Simulation summary

Task: estimate the SOGGA result for AsCoPd in No. 216.
Answer: incompressibility 185 GPa

Task: estimate the PET-OMat-S (machine-learned potential) result for AlGa2In4P7 in No. 44.
Answer: incompressibility 66 GPa

Q: What does SevenNet-0+D3(BJ) (machine-learned potential) give for AgCd2InO4 in No. 121?
A: The incompressibility is 91 GPa.

Q: What does r²SCAN give for Hf2MoPd in No. 225?
A: The incompressibility is 173 GPa.